Calculated properties

* NiAs-type nickel bismuthide: PBEsol with spin–orbit coupling a-axis plasma energy 5.9 eV, plasma frequency ω_p along c 5.2 eV
* Mo2Zr2C3 in C2/m: r²SCAN plasma frequency 4.0 eV, root-mean-square Fermi velocity 0.44 ×10⁶ m/s, spin-summed density of states at the Fermi energy 0.42 per eV per atom, electron-phonon coupling strength 0.50, transport electron-phonon coupling constant 0.50, phonon energy at which the cumulative transport electron-phonon coupling reaches half its total 25 meV
* Pd4Nb in I4/m: r²SCAN a-axis plasma energy 3.8 eV, plasma frequency ω_p along c 3.8 eV
* In2AuMg4 in I4/mmm: PBEsol with spin–orbit coupling a-axis plasma energy 7.2 eV, plasma frequency ω_p along c 5.3 eV
* half-Heusler SnAuMg: PBEsol with spin–orbit coupling plasma frequency 6.3 eV, root-mean-square Fermi velocity 0.98 ×10⁶ m/s, electron–phonon coupling-weighted log-average phonon energy ħω_log 12 meV, root-mean-square phonon energy ħω_2 weighted by electron–phonon coupling 16 meV, Eliashberg function moment 2∫ω α²F(ω) dω 79 meV², λ-weighted median phonon energy 15 meV
* antiperovskite Sc3InN in Pm-3m: r²SCAN plasma frequency 3.0 eV, root-mean-square Fermi velocity 0.36 ×10⁶ m/s, spin-summed density of states at the Fermi energy 0.47 per eV per atom, electron-phonon coupling strength 0.17, transport electron-phonon coupling constant 0.19, phonon energy at which the cumulative transport electron-phonon coupling reaches half its total 29 meV
* tungsten aluminium boride (WAlB) in Cmcm: PBEsol with spin–orbit coupling plasma frequency 3.2 eV, root-mean-square Fermi velocity 0.49 ×10⁶ m/s, electron–phonon coupling-weighted log-average phonon energy ħω_log 24 meV, root-mean-square phonon energy ħω_2 weighted by electron–phonon coupling 36 meV, Eliashberg function moment 2∫ω α²F(ω) dω 330 meV², λ-weighted median phonon energy 20 meV
* anticotunnite dimagnesium silicide: r²SCAN a-axis plasma energy 2.4 eV, b-axis plasma energy 2.3 eV, plasma frequency ω_p along c 1.8 eV